Calculated properties

[DFT (PBEsol)] LaAuGe2 in R-3m, rhombohedral: Poisson's ratio (Hill average) = 0.329, longitudinal speed of sound in a polycrystal = 3.858 km/s, transverse speed of sound in a polycrystal = 1.947 km/s, elastic Debye temperature = 234.7 K
[hybrid DFT (HSE06)] MnOsSi4 in P4/mmm: elastic constant C33 = 489.0 GPa, elastic constant C44 = 129.0 GPa, Poisson's ratio (Hill average) = 0.215, longitudinal speed of sound in a polycrystal = 7.396 km/s, transverse speed of sound in a polycrystal = 4.456 km/s, elastic Debye temperature = 615.5 K
[rSCAN] Ca2TiPbO6 in Fm-3m, cubic: mean electron mass = 0.38 m_e
[MACE-MPA-0 (machine-learned potential)] HfPtZn in P21/m, monoclinic: volume = 17.2 Å³/atom
[hybrid DFT (HSE06)] Ag2GeS2Te in Imm2, on the lattice of Ag2SnS2Te: calculated band gap = 0.81 eV
[DFT (r2SCAN)] HgGaAlSe4 in I-4, tetragonal: mean electronic relative permittivity = 6.842, long-wavelength refractive index (mean over directions) = 2.616
[DSH] LaBrClI in Pm, monoclinic: calculated band gap = 4.77 eV
[rVV10] Cd3Sb2S4Te2 in R-3m: mean electron mass = 0.33 m_e